Q: What does r2SCAN give for C1 In2 N1 (R3̄m, rhombohedral) (lattice parameters set to Sc₂CN values)?
A: The density of states within about 0.2 eV of the Fermi energy is 0.379 states/eV per atom and the mean Fermi velocity ⟨v_F⟩ is 5.358 10⁵ m/s.

Task: estimate the PBE result for Cu3Au-type Ni₃Pt.
Answer: density of states within about 0.2 eV of the Fermi energy 1.635 states/eV per atom, mean Fermi velocity ⟨v_F⟩ 2.508 10⁵ m/s, degree of spin polarisation around E_F -67.39 % and maximum local spin moment 0.719 μ_B

Task: estimate the PBE result for a sheet of HfTiSe2Te2 (-1.2% uniaxial strain in its plane, at right angles to a shortest lattice vector).
Answer: density of states within about 0.2 eV of the Fermi energy 0.259 states/eV per atom, energy difference ΔE with respect to the unstrained lattice 1.015 meV atom⁻¹ and uniaxial membrane stress (negative in compression) -0.646 N/m

Q: What does PBE give for Fe2 S3 (R3̄c, rhombohedral) ((0001) in-plane biaxial strain of +1.6%, no out-of-plane cell relaxation) (remark: doubtful)?
A: The density of states within about 0.2 eV of the Fermi energy is 0.385 states/eV per atom and the energy difference ΔE with respect to the unstrained lattice is 7.012 meV atom⁻¹.

Q: What does PBEsol give for Co2 Mn1 Pt1 (Pmmm, orthorhombic) (remark: not the ground state)?
A: The density of states within about 0.2 eV of the Fermi energy is 1.601 states/eV per atom, the mean Fermi velocity ⟨v_F⟩ is 2.208 10⁵ m/s, the degree of spin polarisation around E_F is 3.45 %, the maximum local spin moment is 1.467 μ_B, the Drude ħω_p (rms average over x, y and z) is 5.243 eV and the directionally averaged resistivity–mean free path product is 5.656 10⁻¹⁶ Ω m².

Q: What does LDA give for Li2Ag4O3 (P-3m1)?
A: The density of states within about 0.2 eV of the Fermi energy is 0.450 states/eV per atom.

Task: estimate the r2SCAN result for O2 Pt1 S2 Sr2 (Imm2, orthorhombic) (remark: doubtful).
Answer: density of states within about 0.2 eV of the Fermi energy 0.080 states/eV per atom

Task: estimate the PBE result for Ni3 Ti1 (Pm3̄m, cubic) (lattice parameters set to FeNi₃ values) (remark: doubtful).
Answer: density of states within about 0.2 eV of the Fermi energy 0.214 states/eV per atom

Task: estimate the PBEsol result for TiNiSi4 (Amm2) (at 2.5 GPa) (remark: doubtful: the average over energy may be far from the value at the Fermi level itself, and can even change the other way).
Answer: density of states within about 0.2 eV of the Fermi energy 0.559 states/eV per atom

Task: estimate the PBE result for Au1 Co1 V1 Y1 (Amm2, orthorhombic) (P = 2.5 GPa).
Answer: density of states within about 0.2 eV of the Fermi energy 0.705 states/eV per atom and mean Fermi velocity ⟨v_F⟩ 2.294 10⁵ m/s

Task: estimate the PBE result for HfVNb2N4 (P2/m) (-0.8% biaxial strain in the (100) plane).
Answer: density of states within about 0.2 eV of the Fermi energy 0.535 states/eV per atom, energy difference ΔE with respect to the unstrained lattice 1.816 meV atom⁻¹ and average in-plane normal stress (+ tensile, − compressive) -3.357 GPa

Q: What does SCAN give for Cr1 O6 W1 (P4/mmm, tetragonal) (remark: doubtful: the run may have ended in a false, metastable or unconverged electronic or spin state)?
A: The density of states within about 0.2 eV of the Fermi energy is 0.295 states/eV per atom and the maximum local spin moment is 0.493 μ_B.

Task: estimate the PBE result for Co1 Mn1 Pd1 Pt1 (Pmm2, orthorhombic) (remark: not the ground state).
Answer: density of states within about 0.2 eV of the Fermi energy 0.815 states/eV per atom, mean Fermi velocity ⟨v_F⟩ 3.045 10⁵ m/s, degree of spin polarisation around E_F -49.09 % and maximum local spin moment 3.662 μ_B

Q: What does SCAN give for Al1 Nb3 Pt1 Ta3 (R3, rhombohedral)?
A: The density of states within about 0.2 eV of the Fermi energy is 1.182 states/eV per atom.

Q: What does r2SCAN give for Co1 Ge2 Ni3 Si2 (Pm, monoclinic)?
A: The density of states within about 0.2 eV of the Fermi energy is 0.284 states/eV per atom.

Task: estimate the revPBE result for Co1 Cu1 Mn1 Pt1 (Pmmm, orthorhombic).
Answer: density of states within about 0.2 eV of the Fermi energy 0.971 states/eV per atom, degree of spin polarisation around E_F -5.58 % and maximum local spin moment 3.292 μ_B

Q: What does r2SCAN give for Cu1 Ga1 Se2 (P4/mmm, tetragonal)?
A: The density of states within about 0.2 eV of the Fermi energy is 0.386 states/eV per atom and the mean Fermi velocity ⟨v_F⟩ is 7.568 10⁵ m/s.

Q: What does PBE give for La1 Pb2 Sn1 (P4/mmm, tetragonal)?
A: The density of states within about 0.2 eV of the Fermi energy is 0.676 states/eV per atom, the Voigt–Reuss–Hill shear modulus is 21.61 GPa, the Young's modulus E in the Hill approximation is 56.60 GPa, the C11 is 70.11 GPa, the C12 is 40.33 GPa and the C13 is 39.56 GPa.

Task: estimate the MS2 result for ordered Nb₀.₅Ta₀.₅Te₂ (P6̄m2, hexagonal).
Answer: density of states within about 0.2 eV of the Fermi energy 0.951 states/eV per atom

Task: estimate the PBE result for rutile WO₂.
Answer: density of states within about 0.2 eV of the Fermi energy 0.251 states/eV per atom

Task: estimate the LDA result for Pt6TiSi2 (P-6) (at 9 GPa).
Answer: density of states within about 0.2 eV of the Fermi energy 0.221 states/eV per atom

Task: estimate the r2SCAN result for Ca1 Ge2 Hf1 Mg1 (Cmmm, orthorhombic) ((001) in-plane biaxial strain of +2%, no out-of-plane cell relaxation).
Answer: density of states within about 0.2 eV of the Fermi energy 0.241 states/eV per atom

Task: estimate the r²SCAN+D3(BJ) result for Ag (Fm3̄m, cubic).
Answer: density of states within about 0.2 eV of the Fermi energy 0.253 states/eV per atom, mean Fermi velocity ⟨v_F⟩ 14.84 10⁵ m/s, Voigt–Reuss–Hill shear modulus 33.77 GPa, Young's modulus E in the Hill approximation 92.26 GPa, C11 138.2 GPa and C12 103.0 GPa
Measurements on it find a shear modulus of 28 GPa (fcc), a Young's modulus of 75.8 GPa (fcc), a C11 of 123 GPa and a C12 of 90 GPa (fcc, single crystal).

Q: What does revTPSS give for C2 N3 Zr5 (I4/mmm, tetragonal)?
A: The density of states within about 0.2 eV of the Fermi energy is 0.264 states/eV per atom.